First-principles data

tetragonal WSi2 (I4/mmm, tetragonal), migration of the C interstitial, at the highest saddle for diffusion in three dimensions, C next to 4 Si and 4 W; r2SCAN; minimum C-Si distance: 1.97 Å; minimum C-W distance: 2.51 Å; distance between the C atom and the closest Si site of the perfect lattice: 1.74 Å; C jump distance: 1.60 Å
hexagonal TiB2 (P6/mmm, hexagonal), AlB2-type structure, in shear on (0001) along [1-100], other stresses relaxed; PBEsol (remark: not checked against measurements); engineering shear strain at peak shear stress: 28 %
B-Nb2O5 (C2/c), Ba on Nb's site; DD-RSH-CAM; nearest-neighbour Ba–O distance, charge state +3: 2.50 Å; Ba off-site displacement, q = +3: 0.58 Å; nearest-neighbour Ba–O distance, charge state +1: 2.44 Å; Ba off-site displacement, q = +1: 0.62 Å; nearest-neighbour Ba–O distance, charge state 0: 2.44 Å; Ba off-site displacement, q = 0: 0.57 Å
α-cristobalite SiO2(101) with 4.9 F per nm², C atom (bonded to 3 H and N; C-N 1.48 Å) of intact adsorbed Hf(NEtMe)4, coverage 0.61 per nm²; HSE06 ΔSCF on r²SCAN+rVV10 geometries (remark: not checked against measurements); core-level shift of C 1s, referenced to C bonded to 3 H and N in isolated Hf(NEtMe)4, mean of 4 such atoms: 0.86 eV
hafnon (HfSiO4), migration of the As interstitial, path: the lowest for long-range travel, charge +3; PBEsol (remark: a rival form or path lies close; not checked against measurements); ΔP_min, lowest principal value of the transition-state elastic dipole tensor less the orientational average of the ground-state one (P > 0 for expansion): -8.3 eV; middle principal value of the elastic dipole difference between the transition state and the orientational average of the ground state, positive for expansion: -2.7 eV; largest eigenvalue of ΔPij = Pij(saddle) − ⟨Pij(ground state)⟩ averaged over orientations (positive for lattice expansion): 6.1 eV
Si0.5Ge0.5(100)(2×1) surface with one chlorine atom bonded to each end of every dimer, surface Ge atom (bonded to 3 Si, and to C of the adsorbate; 2.0 Å below the adsorbate-free surface's top heavy atom) beside reacted GaMe3 (split into C2H6ClGa (with Cl from the slab, on Cl) and CH3 (on Ge)), coverage 0.82 per nm²; HSE06 ΔSCF on r²SCAN+rVV10 geometries (remark: its lab check passed, but had no case like this; one random arrangement of the alloy; a 3p hole stands in for the 3d one; other products may be lower); Ge 3d5/2 BE (vs. E_vac of the adsorbate-free surface, one-point calibration to experiment): 35.16 eV; Ge 3d5/2 CLS relative to the substrate component: 0.05 eV
m-ZrO2, N_O-Ca_Zr complex, charge +1, at a 3-fold site of O, C1 symmetry; HSE06 at r²SCAN's lattice; bond length r(N–O) in the defect centre: 1.239 Å
gas-phase dissociation V(NtBu)I3⁻ → VI3 + NtBu⁻; ωB97M-V//ωB97X-D3(BJ) (remark: not checked against measurements; the double hybrid and the other functionals disagree; far from the other functionals); dissociation energy (T = 0 K): 6.81 eV
amorphous mixed oxide of indium, gallium and zinc in the atomic proportions 5:1:3, O atom (of a hydroxyl; neighbours In at 2.18 Å (which has 5 O), In at 2.20 Å (6 O), Zn at 2.38 Å (5 O); H at 0.998 Å; 1.0 Å from the defect) at interstitial H (charge +1; as a hydroxyl; nearest metals Zn at 2.4 Å, Ga at 2.4 Å, In at 2.4 Å, In at 2.5 Å and Zn at 2.6 Å), 1 eV broadening, energy scale calibrated to ZnO's measured peak; r²SCAN with a full core hole (remark: not checked against measurements; a learned potential made the glass); O K-edge XAS cross section at the maximum of the sole peak: 1.11 Mb
the reaction SiH2Cl2* → SiH2Cl* + Cl* on Si-terminated TaSi2(10-12) precovered with 17.7 Ta per nm², 1.53 nm² cell; harmonic transition-state theory on optB88-vdW//rev-vdW-DF2 (remark: the same calculation in rev-vdW-DF2 missed its lab check on clean surfaces' barriers; the surface itself rearranges; an adsorbed state may be short-lived; it may split as it lands; the layer has a lower arrangement that the search missed; further bonds break past the saddle); log10 of the forward rate constant in s⁻¹ at 200 °C: 12.7; log10 of the forward rate constant in s⁻¹ at 300 °C: 12.7; log10 of the forward rate constant in s⁻¹ at 400 °C: 12.7
initially bare 4H-SiC(11-20) after adsorption of 18.6 Cl per nm², 1.07 nm² cell; r²SCAN+rVV10 (remark: a rebuilt layer, which a real surface needn't reach); mean QTAIM (Bader) atomic charge in the starting surface, surface Si subsequently bonded to 1 added Cl: 2.85 e; mean net atomic charge (Bader) after modification, surface Si with 1 added Cl neighbours: 2.90 e; mean interatomic distance, prior to modification, along the Si–C back bonds that stay intact, for surface Si binding 1 added Cl: 1.858 Å; ⟨d(Si–C)⟩ of the intact back bonds after modification for surface Si bonded to 1 of the added Cl atoms: 1.858 Å
O vacancy near the interface of SiO2 on Si0.75Ge0.25(110) strained to Si, 0.3 Å into the amorphous SiO2 from interface 1, at a site bonded to 2 Si; r2SCAN (remark: one site in one model; one charge is only metastable; includes a wider rearrangement of the stack; the same calculation in HSE06 missed its lab check); (0/-1) charge transition level above the VBM of Si0.75Ge0.25: 2.21 eV; (0/-2) charge transition level above the VBM of Si0.75Ge0.25: 1.46 eV; (-1/-2) charge transition level above the VBM of Si0.75Ge0.25: 0.71 eV
a-GaZnO (Ga:Zn = 5:1), O atom (bonded to 2 Ga and 1 Zn; 2.51 Å from the defect) at an O vacancy holding one H (charge +1; as H on metal; the missing O was bonded to 2 Ga and 1 Zn; nearest metals Ga at 1.6 Å, Zn at 2.3 Å, Ga at 2.8 Å, Ga at 2.8 Å and Ga at 3.2 Å); LAK on r²SCAN geometries (remark: such values missed their lab check; a learned potential made the glass); C_Q (e²qQ/h) of ¹⁷O: 5.21 MHz
surface reaction SiH2SiH2(a) → 2 SiH2(a) on Si-terminated Mo3Si (110) precovered with 4.4 Cl per square nanometre, 1.35 nm² cell; rev-vdW-DF2 (remark: not checked against measurements); energy of reaction with all species adsorbed separately: -0.41 eV
In-O bond cleavage of the In(OH)2(H2O)-OGa(OH)2(H2O) cluster for an oxide of In, Ga, Zn or Sn such as IGZO or ITO, by HCl in aqueous solution, 3 further explicit waters, etchant at 1 mol/L, its parts already together, a path on which the metal first binds the new group; ωB97M-V/SMD//B3LYP-D4 (remark: this method missed its lab check; the metal has fewer neighbors than in many solids, so may react far more easily than its film; the metal may hold too few waters; ωB97M-V's barriers on metals are below measured ones; forms with a further bridge, which can be much lower, were left out); gas-phase electronic contribution to ΔG‡ at 25 °C: 10.0 kJ mol⁻¹; implicit solvation contribution to the free energy barrier at 25 °C: 28.0 kJ mol⁻¹; ΔZPE‡ at 25 °C: -3.0 kJ mol⁻¹; thermal enthalpy correction to ΔG‡ (excluding ZPE) at 25 °C: -2.7 kJ mol⁻¹; ΔG‡ − ΔH‡ at 25 °C (entropic term, −TΔS‡): 4.5 kJ mol⁻¹
polar orthorhombic Hf0.5Zr0.5O2(111) thin film (space group Pca2_1) with platinum (111) top and bottom electrodes shorted together, 6 cation planes thick, ordered alloy, fcc Pt strained to fit the film, abrupt single-domain model, polarization counted from cubic fluorite, with Ta in place of all the outermost cations and 1/2 O added for each outermost cation at its top interface, at the top electrode; RPBE on r²SCAN+rVV10 geometries (remark: the same calculation in r2SCAN+rVV10 missed its lab check; an electrode reconstructed; includes any change in the interface's bonding); ferroelectric modulation of the electron barrier height (polarisation away from minus towards the electrode): -0.22 eV
a-InGaO (In:Ga = 3:1), O atom (bonded to 2 In and 1 Ga; 3.53 Å from the defect) at an O vacancy (charge +2; the missing O was bonded to 4 In; nearest metals In at 2.2 Å, In at 2.4 Å, In at 2.7 Å, In at 2.7 Å and In at 3.3 Å); r2SCAN (remark: such values missed their lab check; a learned potential made the glass; includes a lasting rearrangement of the glass); C_Q (e²qQ/h) of ¹⁷O: 5.83 MHz; asymmetry ηQ of the quadrupole coupling tensor: 0.21
the gas-phase dissociative ionization e⁻ + TeH(OtBu) → Te(OtBu)⁺ + H + 2 e⁻; B2GP-PLYP-D3(BJ)//ωB97X-D3(BJ) (remark: not checked against measurements); thermochemical reaction threshold ΔE(0 K): 10.34 eV
C (Fd-3m), Ru on C's site, charge -1, spin 1/2, about C3v symmetry, nucleus: Ru with 12 C at 1.81 to 2.58 Å, part of the defect and with the most spin; HSE06 (remark: transition-metal guests' couplings missed their lab check; the orbital term is left out, and may be large); one third of the trace of the ¹⁰¹Ru hyperfine tensor: -9.24 MHz; ¹⁰¹Ru anisotropic hyperfine constant b (A∥ = a + 2b): -50.9 MHz
Bi/Hf(0001) (single adatom, B step, triangular microfacet); r²SCAN+rVV10 (remark: this method missed its lab check on barriers; the slab's magnetism may be an artefact); activation energy for adatom hopping on the upper terrace: 0.112 eV; edge-diffusion activation barrier at the lower step edge (hop mechanism): 0.386 eV; descent saddle-point energy for the hop mechanism, relative to the upper-edge adsorption site: 0.664 eV; saddle-point energy for hopping down the step relative to the terrace-diffusion saddle point: 0.630 eV; energy barrier for an adatom at the upper step edge to descend by exchange with a step-edge atom: 0.204 eV; ES barrier for descent by exchange, E_saddle(step) − E_saddle(terrace): 0.170 eV
amorphous In-Ga-Zn oxide (In:Ga:Zn = 1:2:1), Ga atom (bonded to 4 O; 3.83 Å from the defect) at an O vacancy holding two H (charge +2; as one H on metal and a hydroxyl; the missing O was bonded to 2 In, 1 Ga and 1 Zn; nearest metals Zn at 2.0 Å, In at 2.2 Å, In at 2.3 Å, Ga at 2.5 Å and In at 3.4 Å); LAK on r²SCAN geometries (remark: such values missed their lab check; a learned potential made the glass); ⁷¹Ga quadrupolar coupling constant C_Q: 14.5 MHz
TiO2 (amorphous), reaction Ti-O + HBr → Ti-Br + H-O of one molecule with one Ti-O bond, at one 1.77 Å bond picked as typical, with the attacked Ti bonded to 6 O, and the leaving O to 2 Ti at an angle of 155° to the bond; r²SCAN on r²SCAN+rVV10 geometries (remark: the same calculation in r2SCAN+rVV10 missed its lab check on reaction energies; a learned potential made the glass; other bonds change too; the search is unsure in glasses with a metal; the molecule splits at another bond first; the attacked bond doesn't fully break); energy of reaction from the separated gas molecule and glass, negative when energetically favored: 2.20 eV
rocksalt MgO, V_O-B_Mg complex, charge +3, atom: B with 3 O at 1.40 to 1.41 Å and 3 Mg at 2.45 to 2.46 Å, part of the defect; PBEsol ΔSCF on r²SCAN geometries (remark: such values missed their lab check, which had only other elements); ΔEB(B 1s) relative to B_Mg (q = +1): 0.62 eV
the gas-phase ligand exchange HfH2(CH3O)2 + SiH4 → HfH3(CH3O) + SiH3OCH3; PBE0-D3(BJ)//ωB97X-D3(BJ) (remark: not checked against measurements; the saddle lies below the separated products); 298 K activation enthalpy for the singlet channel measured from the separated-reactant asymptote: 51.5 kJ mol⁻¹
amorphous Ga-Zn oxide (Ga:Zn = 2:1), H atom (neighbours Ga at 1.56 Å (which has 3 O), Zn at 2.24 Å (3 O); nearest O at 2.64 and 2.70 Å) at an O vacancy holding one H (charge +1; as H on metal; the missing O was bonded to 2 Ga and 1 Zn; nearest metals Ga at 1.8 Å, Zn at 2.1 Å, Ga at 2.7 Å, Ga at 3.6 Å and Ga at 3.6 Å); HSE06 on r²SCAN geometries (remark: such values missed their lab check, which had only other elements; a learned potential made the glass); ²H C_Q: 0.074 MHz; asymmetry ηQ of the quadrupole coupling tensor: 0.16
exchange reaction RuH2Cl2(g) + AlH3(g) → RuH3Cl(g) + AlH2Cl(g); ωB97M-V//ωB97X-D3(BJ) (remark: not checked against measurements; a species has a lower, rearranged form; a species is a high-lying singlet, not what would really form); enthalpy change of the reaction at 298 K: -56.9 kJ mol⁻¹; free enthalpy of reaction ΔrG at 100 °C and 1 bar: -60.3 kJ mol⁻¹; free enthalpy of reaction ΔrG at 200 °C and 1 bar: -61.4 kJ mol⁻¹; free enthalpy of reaction ΔrG at 300 °C and 1 bar: -62.6 kJ mol⁻¹; free enthalpy of reaction ΔrG at 400 °C and 1 bar: -63.8 kJ mol⁻¹
3C-GaP, point defect V_P, net spin 1 μB at charge 0 and 0 μB at charge -1; HSE06 (remark: one charge is never the lowest (negative U); such values missed their lab check); Franck–Condon energy EFC in final charge state 0, from the ground-state geometry of initial charge state -1: 0.46 eV; S (q = 0, from the q = -1 geometry): 39; effective phonon frequency ħΩ for charge state 0 in the 0/-1 configuration coordinate diagram: 11 meV; Franck–Condon energy EFC in final charge state -1, from the ground-state geometry of initial charge state 0: 0.58 eV; S (q = -1, from the q = 0 geometry): 35; effective phonon frequency ħΩ for charge state -1 in the 0/-1 configuration coordinate diagram: 16 meV
rhombohedral YOF (R-3m), Se on O's site; DD-RSH-CAM (remark: a charge may not be stable; the carriers may be the host's own); emission FWHM at 300 K for hole capture in charge state -1: 0.71 eV
B on Si's site with added H near the interface of pseudomorphic Si0.75Ge0.25 on Si(001), 0.7 Å into the Si from interface 1; HISS (remark: one site in one model; a metastable level in HSE06; the passivant doesn't stay bonded at the defect; the same calculation in HSE06 missed its lab check); (-1/-2) charge transition level above the VBM of Si0.75Ge0.25: 0.68 eV
O vacancy with added H and OH near the interface of amorphous SiO2 on monolayer MoS2, 1.8 Å into the amorphous SiO2 from interface 1; HSE06+D3(BJ) (remark: one site in one model; includes a wider rearrangement of the stack; a lower structure may be missing; not checked against measurements); binding energy (positive if bound) relative to a free H atom and a free OH radical (Fermi level at the VBM of monolayer MoS2): 7.07 eV
gaseous Mg(SiMe3)Cl, name: chloro(trimethylsilyl)magnesium; r²SCAN-D4//ωB97X-D3(BJ) (remark: not checked against measurements); vertical IP: 8.27 eV; adiabatic ionization energy: 7.62 eV; adiabatic EA: 0.76 eV; vertical electron detachment energy of the anion: 1.33 eV
the reaction Al(CH3)2Cl* → Al(CH3)2* + Cl* on Al/Ni-terminated NiAl(110) precovered with 7.5 Cl per nm², 0.94 nm² cell; r²SCAN+rVV10//rev-vdW-DF2 (remark: the same calculation in rev-vdW-DF2 missed its lab check on clean surfaces' barriers; the layer rearranges into a higher form than its reference, and a lower one may exist; an adsorbed state may be short-lived; no saddle was found on the path); energy barrier of the proposed pathway from the adsorbed reactant: 0.91 eV